Simulation summary

A 2D sheet of brucite H₂MgO₂ (3L) was studied in PET-MAD-S 1.6+D3(BJ) (machine-learned potential), where its energy of cleavage equals 0.63 J/m².

A (110)-oriented slab of Cu₂InLa (thickness ~7 Å, Au replacing the outermost In atoms) was studied in PBEsol, where its calculated E_g equals 0.00 eV.

Within LDA, a neutral Te vacancy (site 2 of 5) in Hg4ZnTe5 (space group Cm) (30-atom cell, from the pure elements) (remark: doubtful: it includes the strain energy of another functional's geometry) is found to have a formation energy of 2.59 eV.

Within PBE, ordered In₀.₂₅Ga₀.₇₅Sb (space group Amm2) is found to have an E_form of -0.15 eV per atom.

Within PET-OMat-S (machine-learned potential), SnSi5 (space group Imm2) is found to have an E_form of 0.07 eV per atom.

Within HSE06+D3(BJ)-ATM, neutral Vac(O) (site 3 of 4) in InNaO₈W₂ (space group P2) (simulation box of 24 atoms) is found to have a calculated largest gap near E_F of 2.414 eV and a calculated ε(lowest unoccupied) − ε(highest occupied) of 2.414 eV.

Within LDA, zircon-type AsO₄Y is found to have an elastic stiffness coefficient c44 of 60.68 GPa, a Hill-averaged Poisson ratio of 0.330, a longitudinal wave velocity of the polycrystalline aggregate of 6.732 km s⁻¹, a transverse elastic wave velocity in the polycrystal of 3.394 km s⁻¹ and an elastic-constant Debye temperature T_D of 484.5 K.

an ordered HgS₀.₅Se₀.₅(112̄0) slab (space group P3m1) (4.3 Å thick film) was studied in PET-MAD-S 1.6 (machine-learned potential), where its specific surface energy equals 0.17 J/m².